Simulation summary

Calculations on C20H10O18Sm2 in P-1 with r2SCAN+rVV10 yield a bulk over shear modulus of 2.63, a longitudinal sound speed of 5.33 km/s, a transverse sound speed of 2.68 km/s, a mean sound speed of 3.00 km/s, a Debye temperature of 412 K and a minimum lattice thermal conductivity of 1.3 W/(m K). Calculations on La4Pd5Au2 in P2/m with r2SCAN (remark: metallic, and in good metals electrons carry most of the heat) yield a bulk over shear modulus of 3.53, a longitudinal sound speed of 3.57 km/s, a transverse sound speed of 1.62 km/s, a mean sound speed of 1.83 km/s, a Debye temperature of 191 K and a minimum lattice thermal conductivity of 0.47 W/(m K). With r2SCAN+rVV10, we obtain for Rb2HgSnTe4 in I-42m a bulk over shear modulus of 1.71, a longitudinal sound speed of 2.48 km/s, a transverse sound speed of 1.42 km/s, a mean sound speed of 1.58 km/s, a Debye temperature of 143 K and a minimum lattice thermal conductivity of 0.27 W/(m K). Calculations on Ag3Au2 in Immm with r2SCAN (remark: metallic, and in good metals electrons carry most of the heat) yield a bulk over shear modulus of 4.16, a longitudinal sound speed of 3.44 km/s, a transverse sound speed of 1.47 km/s, a mean sound speed of 1.66 km/s, a Debye temperature of 191 K and a minimum lattice thermal conductivity of 0.53 W/(m K). With r2SCAN, we obtain for La6RhGe2S14 in P1 a bulk over shear modulus of 1.93, a longitudinal sound speed of 4.76 km/s, a transverse sound speed of 2.63 km/s, a mean sound speed of 2.93 km/s, a Debye temperature of 305 K and a minimum lattice thermal conductivity of 0.68 W/(m K). With r2SCAN, we obtain for YScSn in I4/mmm (remark: metallic, and in good metals electrons carry most of the heat) a bulk over shear modulus of 1.61, a longitudinal sound speed of 4.86 km/s, a transverse sound speed of 2.83 km/s, a mean sound speed of 3.14 km/s, a Debye temperature of 313 K and a minimum lattice thermal conductivity of 0.66 W/(m K). With r2SCAN, we obtain for Y3Zr3IrTe2 in P-62m (remark: metallic, and in good metals electrons carry most of the heat) a bulk over shear modulus of 1.75, a longitudinal sound speed of 4.44 km/s, a transverse sound speed of 2.53 km/s, a mean sound speed of 2.81 km/s, a Debye temperature of 288 K and a minimum lattice thermal conductivity of 0.63 W/(m K). With r2SCAN+U, we obtain for CuMn2Ti3(PO4)6 in P1 a bulk over shear modulus of 2.82, a longitudinal sound speed of 7.49 km/s, a transverse sound speed of 3.68 km/s, a mean sound speed of 4.13 km/s, a Debye temperature of 532 K and a minimum lattice thermal conductivity of 1.5 W/(m K). With r2SCAN+U, we obtain for BiMnCr2O8 in Cmmm (remark: metallic, and in good metals electrons carry most of the heat) a bulk over shear modulus of 2.09, a longitudinal sound speed of 7.27 km/s, a transverse sound speed of 3.93 km/s, a mean sound speed of 4.38 km/s, a Debye temperature of 595 K and a minimum lattice thermal conductivity of 1.8 W/(m K). With r2SCAN, we obtain for Mg4IrPdIn2 in P-6m2 (remark: metallic, and in good metals electrons carry most of the heat) a bulk over shear modulus of 2.95, a longitudinal sound speed of 4.29 km/s, a transverse sound speed of 2.07 km/s, a mean sound speed of 2.33 km/s, a Debye temperature of 258 K and a minimum lattice thermal conductivity of 0.65 W/(m K). Calculations on platinum(IV) sulfide in P63mc with r2SCAN+rVV10 yield a bulk over shear modulus of 1.67, a longitudinal sound speed of 3.51 km/s, a transverse sound speed of 2.02 km/s, a mean sound speed of 2.25 km/s, a Debye temperature of 249 K and a minimum lattice thermal conductivity of 0.58 W/(m K). With r2SCAN, we obtain for ZrNb2Al4 in I4/mmm (remark: metallic, and in good metals electrons carry most of the heat) a bulk over shear modulus of 1.45, a longitudinal sound speed of 7.10 km/s, a transverse sound speed of 4.25 km/s, a mean sound speed of 4.71 km/s, a Debye temperature of 539 K and a minimum lattice thermal conductivity of 1.3 W/(m K).